Computed values

| formula | symmetry | system | functional | lowest optical-branch frequency at the BZ center (negative for an imaginary mode) [1/cm] |
|---|---|---|---|---|
| AsOF | Pna21 | +3% uniaxial strain along [001] | r2SCAN+D3(BJ) | 51.63 |
| LaCr2Si2C | P4/mmm | +1% uniaxial strain along [001] | r2SCAN meta-GGA | 159.8 |
| Y2Ag2Te | P-6m2 | - | DFT (PBEsol) | 47.32 |
| Al2STe2 | Imm2 | - | WC | 69.67 |
| Pb3CdSnS5 | R3m | -1% uniaxial strain along [0001] | HSE06 hybrid DFT | 23.76 |
| zinc-blende Si0.5Ge0.5 | F-43m | ε_[110] = +1.5%, uniaxial | GFN1-xTB (tight binding) | 323.8 |
| ordered Sn0.375Ge0.625 | P-4m2 | - | GFN1-xTB (tight binding) | 29.01 |
| Ti2V3S4Se6 | P3m1 | - | rVV10 | 17.49 |